At the r2SCAN level, a regular As-As bond with added H near the interface of Al$_2$O$_3$ on As-terminated GaAs(001) (1.0 Å into the GaAs from interface 1, the upper As-terminated (001) face of GaAs against Al2O3) (remark: one site in one model; shallow levels aren't counted; includes a wider rearrangement of the stack) shows a lowest-energy charge state with the Fermi level at the GaAs valence band edge of 1 e and a stable charge q at the GaAs conduction-band edge Fermi level position of -1 e.